First-principles data

r2SCAN run on Ca2LaRh(0 1 0) surface (Pnma) finished: surface energy = 0.60 J/m²
r2SCAN+rVV10 run on AgCd2InSe4(1 0 1) surface (I-42m) finished: surface energy = 0.51 J/m²
PBEsol run on MgCdSn2P4 (I-4), temperature: 300 finished: lattice thermal conductivity along c at 300 K by the Boltzmann equation in PBEsol = 12.70 W/(m K)
BEEF-vdW run on Ta8Mo (I4/mmm), compare: mixture finished: formation energy in BEEF-vdW = -0.039 eV per atom, spread of the formation energy over BEEF-vdW's ensemble = 0.007 eV per atom, spread of the energy above the mixture of its competing phases = 17 meV per atom, share of the ensemble in which it lies below the mixture of its competing phases = 26 %
Boltzmann equation in r2SCAN+rVV10 run on ordered Mg0.5Hg0.5Se (I-42d), temperature: 300 finished: mean lattice thermal conductivity in r2SCAN with dispersion forces at 300 K = 0.642 W/(m K), lattice thermal conductivity in its worst direction at 300 K by the Boltzmann equation in r2SCAN = 0.60 W/(m K), ratio of the best direction's lattice thermal conductivity to the worst's at 300 K by the Boltzmann equation in r2SCAN = 1.20, mean width of the phonons, as a share of their frequency, at 300 K by the Boltzmann equation in r2SCAN = 5.96 %, share of the lattice thermal conductivity that is tunnelling between modes at 300 K by the Boltzmann equation in r2SCAN = 18.51 %
r2SCAN run on Y2IrO6 (P21/c) finished: density = 6.60 g/cm³, energy above competing phases = 38 meV/atom, cohesive energy = 6.07 eV/atom
HSE06 run on KGaSb4 (Pnma) finished: calculated band gap = 0.82 eV
derived from AMSET without the carriers' screening of phonons (r2SCAN's bands fitted to HSE06's, with spin-orbit coupling), and from the phonons' Boltzmann equation (r2SCAN) run on MgGeP2 (I-42d) finished: peak figure of merit with holes at 600 K for the lattice scaled from 300 K = 0.098
r2SCAN run on BiMg2O2(AsO4) (Cmcm), (1 3 0) facet (remark: may be polar) finished: surface energy = 1.12 J/m²
r2SCAN run on Pt2Cu3 (R-3m) finished: ratio of the second-greatest to the greatest of the three principal plasma energies = 1, share of sunlight that a flat surface absorbs = 27 %, transmittance of daylight through a film 10 nm thick = 28 %, plasmonic quality −ε1/ε2 at 633 nm = 0.97, reflectance at 633 nm = 73 %, contrast of the reflectance between polarisations at 633 nm = 0 points
r2SCAN run on YPb2(1 3 1) surface (Cmcm) finished: work function = 3.80 eV
r2SCAN run on Ba3ZnAl4 (Pmmn) finished: density = 3.86 g/cm³, energy above competing phases = 18 meV/atom, cohesive energy = 3.02 eV/atom, states at Fermi level = 0.43 per eV per atom
Meep, on r2SCAN run on YAuGa (Pnma) finished: contrast of the mask's dense lines = 93.2 %, mask's difference in best focus between two pitches = 10.2 nm
r2SCAN run on ternary skutterudite Ge3Ir2Se3(31-42) surface (R-3) finished: surface energy = 1.18 J/m²
Meep, on r2SCAN run on Ba2Ir3O8 (C2/m), gap: own, wavelength: 365, period: 100, width: 30, height: 150 finished: wire-grid extinction ratio at 365 nm = 7.2 dB, wire-grid transmittance at 365 nm = 81 %
rev-vdW-DF2 run on CaGeN2 (I-42d) finished: magnetic moment = 0.00 μB per atom